DFT results

We ran r²SCAN on orthorhombic aluminum nitride (Pbam) and found that its electronic permittivity by r2SCAN is 4.19. In the lab, AlN (P63mc) shows an electronic permittivity of 4.6.

We ran Boltzmann equation in r2SCAN on orthorhombic Be2N3P (Imm2) (temperature: 300) and found that its mean lattice thermal conductivity in r2SCAN at 300 K is 192.0 W/(m K), its lattice thermal conductivity in its worst direction at 300 K by the Boltzmann equation in r2SCAN is 139.35 W/(m K), its ratio of the best direction's lattice thermal conductivity to the worst's at 300 K by the Boltzmann equation in r2SCAN is 2.10, its mean width of the phonons, as a share of their frequency, at 300 K by the Boltzmann equation in r2SCAN is 0.17 % and its share of the lattice thermal conductivity that is tunnelling between modes at 300 K by the Boltzmann equation in r2SCAN is 0.17 %.

We ran r2SCAN0 on monoclinic O9Rb4Re2 (C2/c) and found that its computed least direct gap is 5.03 eV, its density is 5.12 g/cm³ and its energy above competing phases is -3 meV/atom.

We ran at 0 K, r2SCAN on monoclinic As3NaSi2 (Cc) and found that its largest clamped Pockels coefficient r is 19.64 pm/V, its clamped n³r in the best direction is 818.8 pm/V and its largest clamped n³r over the permittivity along the field is 52.96 pm/V.

When the (211) surface of Ca2TaSi6N11 (P4bm) is calculated with r²SCAN (remark: perhaps lowered by a distortion), the surface energy is 1.86 J/m².

We ran r2SCAN+U on monoclinic Na2NiO4Pb (P2/m) and found that its net moment is 0.00 μB per atom.

We ran r²SCAN on Zn2Ge5N8 (Cmc21) and found that its net moment is 0.00 μB per atom.

When cubic Hf2LiS4 (Fd-3m) is calculated with r2SCAN+rVV10, the density is 5.72 g/cm³, the energy above competing phases is 9 meV/atom, the cohesive energy is 5.67 eV/atom and the states at Fermi level is 0.48 per eV per atom.

When BaSrMg2Zn2P4 (P21/m) is calculated with r2SCAN+rVV10, the density is 3.99 g/cm³, the energy above competing phases is 51 meV/atom and the cohesive energy is 3.49 eV/atom.

We ran r2SCAN, for the best-conducting or the mean polarisation on hexagonal B2Li4Si (P-6m2) (remark: above a zero of ε1 at 0.71 eV that is too damped to count) and found that its energy of the lowest plasmon for the best-conducting or the mean polarisation is 7.47 eV.

When rhombohedral ordered BaGe2Te1.5Se3.5 (R32) is calculated with r2SCAN+rVV10, the energy of formation is -0.76 eV per atom.

When trigonal Ga2Zn (P-3m1) is calculated with r2SCAN+rVV10, the density is 6.82 g/cm³, the cohesive energy is 2.49 eV/atom and the states at Fermi level is 0.297 per eV per atom.

When Zn8CrSn3O2N10 (Pc) is calculated with r²SCAN, the net moment is 0.00 μB per atom.

We ran Boltzmann equation in r2SCAN+rVV10, with Se's mass set to 127.6 on cubic ordered ZnTe0.75Se0.25 (P-43m) (temperature: 300, grain: 50, mass of: Se, mass: 127.6) and found that its share of the lattice thermal conductivity that is tunnelling between modes at 300 K by the Boltzmann equation in r2SCAN, with one element's mass changed is 1.31 %, its share of the heat-carrying phonons' scattering that is by four-phonon collisions at 300 K by the Boltzmann equation in r2SCAN, with one element's mass changed is 21.2 %, its free path beyond which half of the heat is carried at 300 K by the Boltzmann equation in r2SCAN, with one element's mass changed is 311.7 nm, its lattice thermal conductivity along a at 300 K by the Boltzmann equation in r2SCAN, with one element's mass changed is 15.90 W/(m K), its lattice thermal conductivity along b at 300 K by the Boltzmann equation in r2SCAN, with one element's mass changed is 15.90 W/(m K) and its lattice thermal conductivity along c at 300 K by the Boltzmann equation in r2SCAN, with one element's mass changed is 15.90 W/(m K).

We ran strained cells' stresses (r2SCAN+U) on orthorhombic Ba2Cu2O5 (Pna21) and found that its longitudinal modulus, as AMSET was given it is 68 GPa.

We ran HSE06 on hexagonal AlBe2PSe2 (P63mc) and found that its volume is 18.3 Å³ per atom.